Computed values

Within binary-encounter-Bethe (BEB) theory on Hartree-Fock orbitals with an ωB97M-V threshold, gaseous Y(EtCp)3 (name: tris(ethylcyclopentadienyl)yttrium) (remark: not checked against measurements; Hartree-Fock's electronic state may differ from DFT's) is found to have a total ionisation cross section σ$_{ion}$ for 50 eV electrons of 49.1 Å², a total ionisation cross section σ$_{ion}$ for 70 eV electrons of 51.9 Å², a total ionisation cross section σ$_{ion}$ for 100 eV electrons of 50.4 Å², a total ionisation cross section σ$_{ion}$ for 200 eV electrons of 39.8 Å², a total ionisation cross section σ$_{ion}$ for 500 eV electrons of 23.3 Å² and a total ionisation cross section σ$_{ion}$ for 1000 eV electrons of 14.1 Å².
gaseous Nb(OH)3 (name: trihydroxoniobium) was studied in binary-encounter-Bethe (BEB) theory on Hartree-Fock orbitals with an ωB97M-V threshold (remark: not checked against measurements; Hartree-Fock's electronic state may differ from DFT's; a ground state's spin is unsure), where its total ionisation cross section σ$_{ion}$ for 50 eV electrons equals 9.83 Å², its total ionisation cross section σ$_{ion}$ for 70 eV electrons equals 10.6 Å², its total ionisation cross section σ$_{ion}$ for 100 eV electrons equals 10.5 Å², its total ionisation cross section σ$_{ion}$ for 200 eV electrons equals 8.76 Å², its total ionisation cross section σ$_{ion}$ for 500 eV electrons equals 5.36 Å² and its total ionisation cross section σ$_{ion}$ for 1000 eV electrons equals 3.30 Å².
Within binary-encounter-Bethe (BEB) theory on Hartree-Fock orbitals with an ωB97M-V threshold, gaseous CoCp(PH3) (name: (cyclopentadienyl)(phosphine)cobalt) (remark: not checked against measurements; Hartree-Fock's electronic state may differ from DFT's) is found to have a total ionisation cross section σ$_{ion}$ for 50 eV electrons of 17.4 Å², a total ionisation cross section σ$_{ion}$ for 70 eV electrons of 18.5 Å², a total ionisation cross section σ$_{ion}$ for 100 eV electrons of 18.3 Å², a total ionisation cross section σ$_{ion}$ for 200 eV electrons of 15.0 Å², a total ionisation cross section σ$_{ion}$ for 500 eV electrons of 9.17 Å² and a total ionisation cross section σ$_{ion}$ for 1000 eV electrons of 5.67 Å².
Within binary-encounter-Bethe (BEB) theory on Hartree-Fock orbitals with an ωB97M-V threshold, gaseous MoCp2H (name: bis(cyclopentadienyl)hydridomolybdenum) (remark: not checked against measurements; Hartree-Fock's electronic state may differ from DFT's) is found to have a total ionisation cross section σ$_{ion}$ for 50 eV electrons of 26.4 Å², a total ionisation cross section σ$_{ion}$ for 70 eV electrons of 27.7 Å², a total ionisation cross section σ$_{ion}$ for 100 eV electrons of 26.8 Å², a total ionisation cross section σ$_{ion}$ for 200 eV electrons of 21.1 Å², a total ionisation cross section σ$_{ion}$ for 500 eV electrons of 12.4 Å² and a total ionisation cross section σ$_{ion}$ for 1000 eV electrons of 7.48 Å².
gaseous MoO(OH) (name: hydroxooxomolybdenum) was studied in binary-encounter-Bethe (BEB) theory on Hartree-Fock orbitals with an ωB97M-V threshold (remark: not checked against measurements; Hartree-Fock's electronic state may differ from DFT's), where its total ionisation cross section σ$_{ion}$ for 50 eV electrons equals 6.87 Å², its total ionisation cross section σ$_{ion}$ for 70 eV electrons equals 7.49 Å², its total ionisation cross section σ$_{ion}$ for 100 eV electrons equals 7.54 Å², its total ionisation cross section σ$_{ion}$ for 200 eV electrons equals 6.37 Å², its total ionisation cross section σ$_{ion}$ for 500 eV electrons equals 3.94 Å² and its total ionisation cross section σ$_{ion}$ for 1000 eV electrons equals 2.44 Å².
gaseous BMeBr (name: bromo(methyl)boron) was studied in binary-encounter-Bethe (BEB) theory on Hartree-Fock orbitals with an ωB97M-V threshold (remark: not checked against measurements), where its total ionisation cross section σ$_{ion}$ for 50 eV electrons equals 8.67 Å², its total ionisation cross section σ$_{ion}$ for 70 eV electrons equals 8.90 Å², its total ionisation cross section σ$_{ion}$ for 100 eV electrons equals 8.43 Å², its total ionisation cross section σ$_{ion}$ for 200 eV electrons equals 6.41 Å², its total ionisation cross section σ$_{ion}$ for 500 eV electrons equals 3.64 Å² and its total ionisation cross section σ$_{ion}$ for 1000 eV electrons equals 2.17 Å².
Within binary-encounter-Bethe (BEB) theory on Hartree-Fock orbitals with an ωB97M-V threshold, gaseous Hf(NMe2)2(OH)2 (name: bis(dimethylamido)dihydroxohafnium) (remark: not checked against measurements; Hartree-Fock's electronic state may differ from DFT's) is found to have a total ionisation cross section σ$_{ion}$ for 50 eV electrons of 21.2 Å², a total ionisation cross section σ$_{ion}$ for 70 eV electrons of 22.9 Å², a total ionisation cross section σ$_{ion}$ for 100 eV electrons of 22.7 Å², a total ionisation cross section σ$_{ion}$ for 200 eV electrons of 18.5 Å², a total ionisation cross section σ$_{ion}$ for 500 eV electrons of 11.1 Å² and a total ionisation cross section σ$_{ion}$ for 1000 eV electrons of 6.75 Å².
gaseous Co(iPr-amd) (name: (N,N'-diisopropylacetamidinato)cobalt) was studied in binary-encounter-Bethe (BEB) theory on Hartree-Fock orbitals with an ωB97M-V threshold (remark: not checked against measurements; Hartree-Fock's electronic state may differ from DFT's), where its total ionisation cross section σ$_{ion}$ for 50 eV electrons equals 24.7 Å², its total ionisation cross section σ$_{ion}$ for 70 eV electrons equals 26.5 Å², its total ionisation cross section σ$_{ion}$ for 100 eV electrons equals 26.1 Å², its total ionisation cross section σ$_{ion}$ for 200 eV electrons equals 21.3 Å², its total ionisation cross section σ$_{ion}$ for 500 eV electrons equals 12.8 Å² and its total ionisation cross section σ$_{ion}$ for 1000 eV electrons equals 7.89 Å².
gaseous VF (name: vanadium monofluoride) was studied in binary-encounter-Bethe (BEB) theory on Hartree-Fock orbitals with an ωB97M-V threshold (remark: not checked against measurements; Hartree-Fock's electronic state may differ from DFT's), where its total ionisation cross section σ$_{ion}$ for 50 eV electrons equals 4.55 Å², its total ionisation cross section σ$_{ion}$ for 70 eV electrons equals 4.80 Å², its total ionisation cross section σ$_{ion}$ for 100 eV electrons equals 4.79 Å², its total ionisation cross section σ$_{ion}$ for 200 eV electrons equals 4.10 Å², its total ionisation cross section σ$_{ion}$ for 500 eV electrons equals 2.62 Å² and its total ionisation cross section σ$_{ion}$ for 1000 eV electrons equals 1.66 Å².
Within binary-encounter-Bethe (BEB) theory on Hartree-Fock orbitals with an ωB97M-V threshold, gaseous ZrCl2(NMe2) (name: dichloro(dimethylamido)zirconium) (remark: not checked against measurements; Hartree-Fock's electronic state may differ from DFT's) is found to have a total ionisation cross section σ$_{ion}$ for 50 eV electrons of 17.0 Å², a total ionisation cross section σ$_{ion}$ for 70 eV electrons of 17.9 Å², a total ionisation cross section σ$_{ion}$ for 100 eV electrons of 17.4 Å², a total ionisation cross section σ$_{ion}$ for 200 eV electrons of 13.7 Å², a total ionisation cross section σ$_{ion}$ for 500 eV electrons of 7.96 Å² and a total ionisation cross section σ$_{ion}$ for 1000 eV electrons of 4.81 Å².
Within binary-encounter-Bethe (BEB) theory on Hartree-Fock orbitals with an ωB97M-V threshold, gaseous WCpH (name: (cyclopentadienyl)hydridotungsten) (remark: not checked against measurements; Hartree-Fock's electronic state may differ from DFT's) is found to have a total ionisation cross section σ$_{ion}$ for 50 eV electrons of 16.7 Å², a total ionisation cross section σ$_{ion}$ for 70 eV electrons of 17.2 Å², a total ionisation cross section σ$_{ion}$ for 100 eV electrons of 16.5 Å², a total ionisation cross section σ$_{ion}$ for 200 eV electrons of 12.9 Å², a total ionisation cross section σ$_{ion}$ for 500 eV electrons of 7.50 Å² and a total ionisation cross section σ$_{ion}$ for 1000 eV electrons of 4.53 Å².
Within binary-encounter-Bethe (BEB) theory on Hartree-Fock orbitals with an ωB97M-V threshold, gaseous InMe(SiMe3) (name: methyl(trimethylsilyl)indium) (remark: not checked against measurements) is found to have a total ionisation cross section σ$_{ion}$ for 50 eV electrons of 19.2 Å², a total ionisation cross section σ$_{ion}$ for 70 eV electrons of 19.9 Å², a total ionisation cross section σ$_{ion}$ for 100 eV electrons of 19.0 Å², a total ionisation cross section σ$_{ion}$ for 200 eV electrons of 14.9 Å², a total ionisation cross section σ$_{ion}$ for 500 eV electrons of 8.68 Å² and a total ionisation cross section σ$_{ion}$ for 1000 eV electrons of 5.27 Å².
Within binary-encounter-Bethe (BEB) theory on Hartree-Fock orbitals with an ωB97M-V threshold, gaseous SiBr (name: bromosilylidyne radical) (remark: not checked against measurements) is found to have a total ionisation cross section σ$_{ion}$ for 50 eV electrons of 8.17 Å², a total ionisation cross section σ$_{ion}$ for 70 eV electrons of 7.98 Å², a total ionisation cross section σ$_{ion}$ for 100 eV electrons of 7.26 Å², a total ionisation cross section σ$_{ion}$ for 200 eV electrons of 5.23 Å², a total ionisation cross section σ$_{ion}$ for 500 eV electrons of 2.85 Å² and a total ionisation cross section σ$_{ion}$ for 1000 eV electrons of 1.67 Å².
gaseous Mo(O)Et (name: ethyloxomolybdenum) was studied in binary-encounter-Bethe (BEB) theory on Hartree-Fock orbitals with an ωB97M-V threshold (remark: not checked against measurements; Hartree-Fock's electronic state may differ from DFT's), where its total ionisation cross section σ$_{ion}$ for 50 eV electrons equals 10.8 Å², its total ionisation cross section σ$_{ion}$ for 70 eV electrons equals 11.5 Å², its total ionisation cross section σ$_{ion}$ for 100 eV electrons equals 11.3 Å², its total ionisation cross section σ$_{ion}$ for 200 eV electrons equals 9.18 Å², its total ionisation cross section σ$_{ion}$ for 500 eV electrons equals 5.49 Å² and its total ionisation cross section σ$_{ion}$ for 1000 eV electrons equals 3.35 Å².
gaseous Mo(CO)5(OH2) (name: aquapentacarbonylmolybdenum) was studied in binary-encounter-Bethe (BEB) theory on Hartree-Fock orbitals with an ωB97M-V threshold (remark: not checked against measurements; its ionization threshold is unsure; Hartree-Fock's electronic state may differ from DFT's), where its total ionisation cross section σ$_{ion}$ for 50 eV electrons equals 18.5 Å², its total ionisation cross section σ$_{ion}$ for 70 eV electrons equals 20.5 Å², its total ionisation cross section σ$_{ion}$ for 100 eV electrons equals 20.8 Å², its total ionisation cross section σ$_{ion}$ for 200 eV electrons equals 17.6 Å², its total ionisation cross section σ$_{ion}$ for 500 eV electrons equals 10.9 Å² and its total ionisation cross section σ$_{ion}$ for 1000 eV electrons equals 6.75 Å².
gaseous Mo(C2H4)(CO)4 (name: tetracarbonyl(ethylene)molybdenum) was studied in binary-encounter-Bethe (BEB) theory on Hartree-Fock orbitals with an ωB97M-V threshold (remark: not checked against measurements; Hartree-Fock's electronic state may differ from DFT's), where its total ionisation cross section σ$_{ion}$ for 50 eV electrons equals 18.5 Å², its total ionisation cross section σ$_{ion}$ for 70 eV electrons equals 20.3 Å², its total ionisation cross section σ$_{ion}$ for 100 eV electrons equals 20.4 Å², its total ionisation cross section σ$_{ion}$ for 200 eV electrons equals 17.0 Å², its total ionisation cross section σ$_{ion}$ for 500 eV electrons equals 10.4 Å² and its total ionisation cross section σ$_{ion}$ for 1000 eV electrons equals 6.39 Å².
gaseous ZrCl(NH2)2 (name: diamidochlorozirconium) was studied in binary-encounter-Bethe (BEB) theory on Hartree-Fock orbitals with an ωB97M-V threshold (remark: not checked against measurements; Hartree-Fock's electronic state may differ from DFT's), where its total ionisation cross section σ$_{ion}$ for 50 eV electrons equals 12.4 Å², its total ionisation cross section σ$_{ion}$ for 70 eV electrons equals 13.0 Å², its total ionisation cross section σ$_{ion}$ for 100 eV electrons equals 12.6 Å², its total ionisation cross section σ$_{ion}$ for 200 eV electrons equals 9.94 Å², its total ionisation cross section σ$_{ion}$ for 500 eV electrons equals 5.81 Å² and its total ionisation cross section σ$_{ion}$ for 1000 eV electrons equals 3.52 Å².
Within binary-encounter-Bethe (BEB) theory on Hartree-Fock orbitals with an ωB97M-V threshold, gaseous SiEt(NMe2) (name: (dimethylamido)(ethyl)silicon) (remark: not checked against measurements) is found to have a total ionisation cross section σ$_{ion}$ for 50 eV electrons of 16.1 Å², a total ionisation cross section σ$_{ion}$ for 70 eV electrons of 16.8 Å², a total ionisation cross section σ$_{ion}$ for 100 eV electrons of 16.2 Å², a total ionisation cross section σ$_{ion}$ for 200 eV electrons of 12.6 Å², a total ionisation cross section σ$_{ion}$ for 500 eV electrons of 7.27 Å² and a total ionisation cross section σ$_{ion}$ for 1000 eV electrons of 4.38 Å².
gaseous Cu(allyl) (name: (allyl)copper) was studied in binary-encounter-Bethe (BEB) theory on Hartree-Fock orbitals with an ωB97M-V threshold (remark: not checked against measurements; Hartree-Fock's electronic state may differ from DFT's), where its total ionisation cross section σ$_{ion}$ for 50 eV electrons equals 9.71 Å², its total ionisation cross section σ$_{ion}$ for 70 eV electrons equals 10.5 Å², its total ionisation cross section σ$_{ion}$ for 100 eV electrons equals 10.5 Å², its total ionisation cross section σ$_{ion}$ for 200 eV electrons equals 8.97 Å², its total ionisation cross section σ$_{ion}$ for 500 eV electrons equals 5.77 Å² and its total ionisation cross section σ$_{ion}$ for 1000 eV electrons equals 3.67 Å².
gaseous Mg(NEt2)(OH) (name: (diethylamido)(hydroxo)magnesium) was studied in binary-encounter-Bethe (BEB) theory on Hartree-Fock orbitals with an ωB97M-V threshold (remark: not checked against measurements), where its total ionisation cross section σ$_{ion}$ for 50 eV electrons equals 16.5 Å², its total ionisation cross section σ$_{ion}$ for 70 eV electrons equals 17.5 Å², its total ionisation cross section σ$_{ion}$ for 100 eV electrons equals 17.1 Å², its total ionisation cross section σ$_{ion}$ for 200 eV electrons equals 13.6 Å², its total ionisation cross section σ$_{ion}$ for 500 eV electrons equals 7.98 Å² and its total ionisation cross section σ$_{ion}$ for 1000 eV electrons equals 4.84 Å².
Within binary-encounter-Bethe (BEB) theory on Hartree-Fock orbitals with an ωB97M-V threshold, gaseous MoCp(NH2) (name: amido(cyclopentadienyl)molybdenum) (remark: not checked against measurements; Hartree-Fock's electronic state may differ from DFT's) is found to have a total ionisation cross section σ$_{ion}$ for 50 eV electrons of 18.5 Å², a total ionisation cross section σ$_{ion}$ for 70 eV electrons of 19.4 Å², a total ionisation cross section σ$_{ion}$ for 100 eV electrons of 18.8 Å², a total ionisation cross section σ$_{ion}$ for 200 eV electrons of 14.9 Å², a total ionisation cross section σ$_{ion}$ for 500 eV electrons of 8.72 Å² and a total ionisation cross section σ$_{ion}$ for 1000 eV electrons of 5.29 Å².
Within binary-encounter-Bethe (BEB) theory on Hartree-Fock orbitals with an ωB97M-V threshold, gaseous HfCl2I (name: dichloroiodohafnium) (remark: not checked against measurements; Hartree-Fock's electronic state may differ from DFT's) is found to have a total ionisation cross section σ$_{ion}$ for 50 eV electrons of 14.8 Å², a total ionisation cross section σ$_{ion}$ for 70 eV electrons of 15.0 Å², a total ionisation cross section σ$_{ion}$ for 100 eV electrons of 14.1 Å², a total ionisation cross section σ$_{ion}$ for 200 eV electrons of 10.7 Å², a total ionisation cross section σ$_{ion}$ for 500 eV electrons of 6.07 Å² and a total ionisation cross section σ$_{ion}$ for 1000 eV electrons of 3.63 Å².
Within binary-encounter-Bethe (BEB) theory on Hartree-Fock orbitals with an ωB97M-V threshold, gaseous In(iPr)3 (name: triisopropylindium) (remark: not checked against measurements) is found to have a total ionisation cross section σ$_{ion}$ for 50 eV electrons of 27.7 Å², a total ionisation cross section σ$_{ion}$ for 70 eV electrons of 29.3 Å², a total ionisation cross section σ$_{ion}$ for 100 eV electrons of 28.5 Å², a total ionisation cross section σ$_{ion}$ for 200 eV electrons of 22.6 Å², a total ionisation cross section σ$_{ion}$ for 500 eV electrons of 13.3 Å² and a total ionisation cross section σ$_{ion}$ for 1000 eV electrons of 8.10 Å².
Within binary-encounter-Bethe (BEB) theory on Hartree-Fock orbitals with an ωB97M-V threshold, gaseous GaMe(NH3) (name: ammine(methyl)gallium) (remark: not checked against measurements) is found to have a total ionisation cross section σ$_{ion}$ for 50 eV electrons of 9.82 Å², a total ionisation cross section σ$_{ion}$ for 70 eV electrons of 10.1 Å², a total ionisation cross section σ$_{ion}$ for 100 eV electrons of 9.69 Å², a total ionisation cross section σ$_{ion}$ for 200 eV electrons of 7.65 Å², a total ionisation cross section σ$_{ion}$ for 500 eV electrons of 4.61 Å² and a total ionisation cross section σ$_{ion}$ for 1000 eV electrons of 2.87 Å².